First-principles data

Compound  Case  Functional  Remark  Oxygen 1s core-level binding energy minus its mean value in the film without defects [eV]
amorphous In-Ga-O with In:Ga = 3:1  O atom (neighbours In at 2.22 Å (which has 5 O), In at 2.22 Å (5 O), In at 2.23 Å (5 O), In at 2.25 Å (6 O); 2.55 Å from the defect) at an O vacancy holding one H (charge +1; as H on metal; the missing O was bonded to 4 In; nearest metals In at 2.0 Å, In at 2.2 Å, In at 2.4 Å, In at 2.6 Å and In at 3.3 Å)  HSE06 ΔSCF on r²SCAN geometries  not checked against measurements; a learned potential made the glass; without the cell's charged background, about 0.2 eV higher per unit of positive charge  0.42